Computed values

ZrSnS4 in P2/m, -2% uniaxial strain along [001] by PBE+D3(BJ) => distance from S to its farthest first-shell neighbor 2.622 angstrom, average lateral strain 0.765 %
S5Se3Sn4 in #8, -3% biaxial strain in the (100) plane by DFT-PBEsol => distance from S to its farthest first-shell neighbor 2.608 angstrom, (100) out-of-plane strain 2.524 %